crystal; symmetry; system; functional; remark; result
an extra He atom in amorphous MoN; -; mean over cells; r2SCAN on a learned potential's geometries; "a learned potential made the glass; too high, as those sites weren't relaxed in DFT"; median relative energy of the remaining sites above the ground-state site 2.05 eV
silicon-rich amorphous SiN:H containing 13 at.% hydrogen (modeled as Si52N56H16); -; reaction Si-N + HBr → Si-Br + H-N of one molecule with one Si-N bond, at one 1.82 Å bond picked as typical, with the attacked Si bonded to 3 N and 1 Si, and the leaving N to 3 Si at angles of 104° and 113° to the bond; r2SCAN on r2SCAN+rVV10 geometries; "the same calculation in r2SCAN+rVV10 missed its lab check on reaction energies; the glass is a bond-switching model; the molecule falls apart with no barrier; the attacked bond doesn't fully break"; energy of the product minus that of the free molecule plus the empty glass 0.47 eV
Ru(0001)/a-SiO2/Ru(0001) stack with 1.1 extra O atoms per nm²; -; "O atom (bonded to 1 Si at 1.57 Å and 1 La at 2.19 Å with an angle of 148°; bonded to the added La; 3.7 Å into the amorphous SiO2 from the electrode's outer plane) at La on Si's site (2.8 Å into the amorphous SiO2 from the electrode's outer plane) in a stack"; PBEsol ΔSCF on r2SCAN geometries; "atoms' shifts narrowly missed their lab check; one small model of the interface; the shift's zero is unsure by a few tenths of an eV"; "shift in the oxygen 1s core-electron binding energy from its mean between 3 and 5.5 Å from the metal in defect-free amorphous SiO2 -1.95 eV; initial-state term of ΔEB(O 1s) relative to the mean EB at 3–5.5 Å from the metal in defect-free amorphous SiO2 -1.54 eV; final-state contribution to the O 1s core-level shift relative to the average line 3 to 5.5 Å from the metal in defect-free amorphous SiO2 -0.41 eV"
orthorhombic titanium silicide TiSi2; Cmcm; one extra In atom, kick-out configuration on an Si site; DFT-r2SCAN; -; "atomic magnetic moment of indium 0 Bohr magnetons; relaxation volume 30.3 Å^3; d_min(In-Si) 2.55 Å; d_min(In-Ti) 2.75 Å"